[HSE] Cs2Fe2HfO3(PO4)2 (R32, no. 155): calculated Eg = 4.5 eV
[r2SCAN+rVV10] Li3CuTe2(1 0 1) (P-4m2, no. 115): surface energy = 0.3 J m-2
[r²SCAN] Nb8Si (C2/m): net magnetization = 0.0 Bohr magnetons per atom
[r²SCAN] Zr2GeO6 (P2_1/c, no. 14): V/N = 11 A^3/atom
[r2SCAN+U] Mg2CoSe3 (Imm2): largest atom-resolved magnetic moment = 2.49 μ_B, magnetic polarization J = 0.00 T, energy by which FM order is favored over the best competing order = -105 meV per magnetic atom
[r2SCAN+rVV10] ScIn3S6 (P-31m): V/N = 22 A^3/atom
[r2SCAN+U] Ni5O4(AsO4)2 (C2, no. 5) (remark: not an altermagnet): spin polarisation of the current along its most favourable direction = 0.00 %, maximal altermagnetic spin-splitting energy = 0.00 eV, mean altermagnetic spin-splitting energy ⟨ΔE⟩ = 0.000 eV
[r²SCAN] ZnGa2GeAs4 (I-42m, no. 121): V/N = 23 A^3/atom
[r²SCAN] Mg2Ga2O3 (P-3m1): enthalpy of formation = -2.0 eV atom⁻¹
[r²SCAN] Cr2CAs (R-3m, no. 166): net magnetization = 0.0 Bohr magnetons per atom
[PBEsol+DMFT at 600 K, paramagnetic] spinel CoFe2O4: maximum instantaneous local moment along a single axis (DMFT) = 4.76 μ_B, maximum persistent local magnetic moment along one axis in the paramagnetic state (DMFT) = 4.74 μ_B, calculated energy gap of the paramagnetic state from dynamical mean-field theory = 4.1 eV
[r²SCAN] ScF3 (P6/mmm, no. 191): enthalpy of formation = -4.2 eV atom⁻¹; vs expt.: ScF3 (Pm-3m): formation enthalpy = -389.4 kcal/mol, or -4.222 eV/atom (298 K)
[r²SCAN] Cd3CoCr8S16 (P6_3mc, no. 186): largest atom-resolved magnetic moment = 2.81 μ_B, magnetic polarization J = 0.46 T, energy by which FM order is favored over the best competing order = -49 meV per magnetic atom
[r2SCAN+rVV10] ZrNiP (P-6m2): enthalpy of formation = -1.3 eV atom⁻¹
[r2SCAN+rVV10] In2AlAsSe3 (Cm, no. 8): bulk modulus B = 38 GPa
[r²SCAN] Mn2Au3Si (P2_1, no. 4): ρ_calc = 13.03 g/cm³, signed distance to the hull of all other phases (positive above) = 69 meV/atom, E_coh per atom = 3.78 eV atom⁻¹, density of states at the Fermi level = 0.34 per eV per atom
[r²SCAN] NaIn3(1 0 1) (Pnma, no. 62): surface energy = 0.5 J m-2
[r²SCAN] WSe2 (Pnma, no. 62): ρ_calc = 8.38 g/cm³, signed distance to the hull of all other phases (positive above) = 88 meV/atom, E_coh per atom = 4.87 eV atom⁻¹, density of states at the Fermi level = 0.08 per eV per atom; vs expt.: WSe2 (P63/mmc): cohesive energy = 5.13 eV per atom (heats of formation); WSe2 (hexagonal, P63/mmc): density = 9 g/cm³
[r2SCAN+rVV10] NaCd4BiAs4(0 0 1) (P2/m, no. 10): surface energy = 0.6 J m-2
[r2SCAN+rVV10] Mg2Cr3VTe8 (R-3m, no. 166): ρ_calc = 5.45 g/cm³, signed distance to the hull of all other phases (positive above) = 49 meV/atom, E_coh per atom = 3.45 eV atom⁻¹, density of states at the Fermi level = 0.45 per eV per atom
[r2SCANh] CoSO4 (Pnma): enthalpy of formation = -1.5 eV atom⁻¹; vs expt.: formation enthalpy = -867.9 kJ/mol (298 K)
[r²SCAN] Sc4Ti2O3N3 (P-3m1): G-modulus = 144 GPa, Young's modulus = 356 GPa
[r2SCAN+rVV10] KMn2S2 (I4/mmm, no. 139): calculated Eg = 0.4 eV
[r2SCAN+rVV10] Mg2VSe4F (P2_1, no. 4) (remark: the magnetic order is undecided): largest atom-resolved magnetic moment = 1.26 μ_B, magnetic polarization J = 0.07 T, absolute value of the spin polarization at EF = 69 %, energy by which FM order is favored over the best competing order = 2 meV per magnetic atom
[r²SCAN] ZrWN2(1 0 1) (C2/m, no. 12): surface energy = 2.1 J m-2
[r²SCAN] Sr3SnOSe4 (Cmc2_1, no. 36): enthalpy of formation = -1.9 eV atom⁻¹
[r2SCAN+U+rVV10] VN2O7 (P-1, no. 2): calculated Eg = 1.4 eV
[r2SCAN+rVV10] Mg2Be(CN2)3 (Pc, no. 7): enthalpy of formation = -0.7 eV atom⁻¹
[r2SCAN+rVV10] In2CrTe6 (P1, no. 1): net magnetization = 0.0 Bohr magnetons per atom
[r2SCAN+U] NiW2O6 (C2/m, no. 12): ρ_calc = 8.19 g/cm³, signed distance to the hull of all other phases (positive above) = 55 meV/atom
[r2SCAN+rVV10] AuSbO (P-1, no. 2): enthalpy of formation = -0.7 eV atom⁻¹
[r²SCAN] Ba4CeIr2O12 (R-3m, no. 166): ρ_calc = 7.47 g/cm³, signed distance to the hull of all other phases (positive above) = -7 meV/atom, E_coh per atom = 5.52 eV atom⁻¹